Cs<sub>2</sub>TlI<sub>3</sub> in Immm
functional: r²SCAN+rVV10
band center ε_5p − E<sub>VBM</sub> of occupied I states: -0.86 eV

Ag<sub>2</sub>ZnSiTe<sub>4</sub> in I-42m
functional: r²SCAN+rVV10
band center ε_5s − E<sub>VBM</sub> of occupied Te states: -11.60 eV
number of electrons in occupied 5p states per Te atom: 4.6
band center ε_5p − E<sub>VBM</sub> of occupied Te states: -3.02 eV

MnNpBr<sub>5</sub> in C2/c
functional: r²SCAN+U
band center ε_4p − E<sub>VBM</sub> of occupied Br states: -2.49 eV

Ba4In2Te2S5 in P4/mbm
functional: r²SCAN+rVV10
band center ε_5s − E<sub>VBM</sub> of occupied Te states: -10.19 eV
number of electrons in occupied 5p states per Te atom: 4.6
band center ε_5p − E<sub>VBM</sub> of occupied Te states: -1.61 eV
number of electrons in occupied 3p states per S atom: 5.2
band center ε_3p − E<sub>VBM</sub> of occupied S states: -1.58 eV

Cs<sub>2</sub>NaAlBi<sub>2</sub> in Ibam
functional: r²SCAN+rVV10
band center ε_6p − E<sub>VBM</sub> of occupied Bi states: -1.28 eV

Bi<sub>2</sub>Se<sub>2</sub>S in R3m
functional: r²SCAN+rVV10
band center ε_3p − E<sub>VBM</sub> of occupied S states: -2.41 eV

Cs2TlHCl6 in I4mm
functional: r²SCAN+rVV10
band center ε_1s − E<sub>VBM</sub> of occupied H states: -5.56 eV
number of electrons in occupied 3p states per Cl atom: 5.5
band center ε_3p − E<sub>VBM</sub> of occupied Cl states: -1.20 eV

CdIn<sub>2</sub>I<sub>2</sub>Cl<sub>2</sub> in C2/m
functional: r²SCAN+rVV10
band center ε_5p − E<sub>VBM</sub> of occupied I states: -1.77 eV
number of electrons in occupied 3p states per Cl atom: 5.5
band center ε_3p − E<sub>VBM</sub> of occupied Cl states: -3.20 eV

Ag2SnTe2S in Cmc21
functional: r²SCAN+rVV10
band center ε_5s − E<sub>VBM</sub> of occupied Te states: -11.24 eV
number of electrons in occupied 5p states per Te atom: 4.5
band center ε_5p − E<sub>VBM</sub> of occupied Te states: -2.58 eV
number of electrons in occupied 3p states per S atom: 4.7
band center ε_3p − E<sub>VBM</sub> of occupied S states: -4.07 eV

Rb<sub>2</sub>NaInBi<sub>2</sub> in Ibam
functional: r²SCAN+rVV10
band center ε_6s − E<sub>VBM</sub> of occupied Bi states: -10.10 eV
number of electrons in occupied 6p states per Bi atom: 4.1
band center ε_6p − E<sub>VBM</sub> of occupied Bi states: -1.28 eV

Rb<sub>2</sub>Au<sub>2</sub>ThSe<sub>4</sub> in C2/m
functional: r²SCAN+rVV10
band center ε_5f − E<sub>VBM</sub> of occupied Th states: -1.84 eV
number of electrons in occupied 4p states per Se atom: 4.7
band center ε_4p − E<sub>VBM</sub> of occupied Se states: -2.88 eV

PuHCl<sub>6</sub> in C2/c
functional: r²SCAN+rVV10
band center ε_3p − E<sub>VBM</sub> of occupied Cl states: -1.57 eV

PdGeS<sub>3</sub> in C2/m
functional: r²SCAN+rVV10
band center ε_3p − E<sub>VBM</sub> of occupied S states: -3.02 eV

TlCu3Se2 in C2/m
functional: r2SCAN
band center ε_4p − E<sub>VBM</sub> of occupied Se states: -3.90 eV

LiCdInCl<sub>6</sub> in P-31c
functional: r2SCAN
band center ε_3p − E<sub>VBM</sub> of occupied Cl states: -1.35 eV

Au<sub>3</sub>SbS<sub>3</sub> in P2<sub>1</sub>/c
functional: r²SCAN+rVV10
band center ε_3p − E<sub>VBM</sub> of occupied S states: -3.87 eV

KTlAg2Cl6 in R3
functional: r²SCAN+rVV10
band center ε_4d − E<sub>VBM</sub> of occupied Ag states: -2.00 eV
number of electrons in occupied 3p states per Cl atom: 5.5
band center ε_3p − E<sub>VBM</sub> of occupied Cl states: -2.84 eV

TlBaMnCl5 in C2/c
functional: r²SCAN+U+rVV10
band center ε_3d − E<sub>VBM</sub> of occupied Mn states: -2.39 eV
number of electrons in occupied 3p states per Cl atom: 5.7
band center ε_3p − E<sub>VBM</sub> of occupied Cl states: -1.66 eV

Pb3MnBr6Cl2 in C2/m
functional: r²SCAN+U+rVV10
band center ε_4p − E<sub>VBM</sub> of occupied Br states: -1.73 eV
number of electrons in occupied 3p states per Cl atom: 5.5
band center ε_3p − E<sub>VBM</sub> of occupied Cl states: -2.16 eV

RbGeVSe3 in P21/m
functional: r²SCAN+rVV10
band center ε_3d − E<sub>VBM</sub> of occupied V states: -2.06 eV
number of electrons in occupied 4p states per Se atom: 4.7
band center ε_4p − E<sub>VBM</sub> of occupied Se states: -3.25 eV

Ba<sub>9</sub>La<sub>2</sub>S<sub>12</sub> in C2/m
functional: r²SCAN+rVV10
band center ε_3p − E<sub>VBM</sub> of occupied S states: -0.82 eV

Cs<sub>3</sub>GaAs<sub>2</sub> in P2<sub>1</sub>/c
functional: r²SCAN+rVV10
band center ε_4s − E<sub>VBM</sub> of occupied As states: -9.52 eV
number of electrons in occupied 4p states per As atom: 4.3
band center ε_4p − E<sub>VBM</sub> of occupied As states: -1.29 eV

CsNbSBr<sub>4</sub> in C2
functional: r²SCAN+rVV10
band center ε_4p − E<sub>VBM</sub> of occupied Br states: -1.60 eV

HgGaSCl in P3m1
functional: r²SCAN+rVV10
band center ε_3p − E<sub>VBM</sub> of occupied S states: -4.52 eV
number of electrons in occupied 3p states per Cl atom: 5.4
band center ε_3p − E<sub>VBM</sub> of occupied Cl states: -3.55 eV

Ba<sub>2</sub>AsS<sub>3</sub>Cl in Pnma
functional: r²SCAN+rVV10
band center ε_3p − E<sub>VBM</sub> of occupied S states: -1.82 eV
number of electrons in occupied 3p states per Cl atom: 5.8
band center ε_3p − E<sub>VBM</sub> of occupied Cl states: -2.89 eV

BaCeAg<sub>2</sub>Br<sub>8</sub> in P-1
functional: r²SCAN+rVV10
band center ε_4f − E<sub>VBM</sub> of occupied Ce states: -1.60 eV
number of electrons in occupied 4p states per Br atom: 5.4
band center ε_4p − E<sub>VBM</sub> of occupied Br states: -2.33 eV

Ge<sub>4</sub>Sb<sub>2</sub>Te<sub>7</sub> (GST427) in R-3m
functional: r²SCAN+rVV10
band center ε_5p − E<sub>VBM</sub> of occupied Sb states: -4.28 eV
number of electrons in occupied 5s states per Te atom: 1.8
band center ε_5s − E<sub>VBM</sub> of occupied Te states: -11.52 eV
number of electrons in occupied 5p states per Te atom: 4.2
band center ε_5p − E<sub>VBM</sub> of occupied Te states: -3.09 eV

BiTeI (bismuth tellurium iodide) in P6<sub>3</sub>mc
functional: r²SCAN+rVV10
band center ε_5p − E<sub>VBM</sub> of occupied Te states: -1.91 eV
number of electrons in occupied 5p states per I atom: 5.3
band center ε_5p − E<sub>VBM</sub> of occupied I states: -2.05 eV

Ca<sub>3</sub>In<sub>2</sub>Sb<sub>4</sub> in Pnnm
functional: r²SCAN+rVV10
band center ε_5p − E<sub>VBM</sub> of occupied Sb states: -2.36 eV

KVPS<sub>5</sub> in C2/m
functional: r²SCAN+rVV10
band center ε_3p − E<sub>VBM</sub> of occupied S states: -3.12 eV

BaGeP<sub>2</sub> in C2/c
functional: r²SCAN+rVV10
band center ε_3p − E<sub>VBM</sub> of occupied P states: -2.11 eV

CsLiPbCl<sub>6</sub> in P312
functional: r²SCAN+rVV10
band center ε_3p − E<sub>VBM</sub> of occupied Cl states: -0.93 eV